Calculated properties

Compound	Space group	Theory	Remark	Result
Pb₃SrTe₄	No. 65	PBEsol	doubtful	mean electronic relative permittivity 17.97; long-wavelength refractive index (mean over directions) 4.239
Ga₂SSe₂	No. 8	PBEsol	doubtful	mean electronic relative permittivity 7.717; mean lattice thermal conductivity at 300 K 6.234 W/(m K); mean lattice thermal conductivity at 300 K with a single isotope of each element 6.406 W/(m K); long-wavelength refractive index (mean over directions) 2.778
AuRbClF₂	No. 12	r²SCAN	-	mean electronic relative permittivity 2.590; long-wavelength refractive index (mean over directions) 1.609
AgLu₃O₆	No. 10	PBEsol	doubtful	mean electronic relative permittivity 6.026; long-wavelength refractive index (mean over directions) 2.455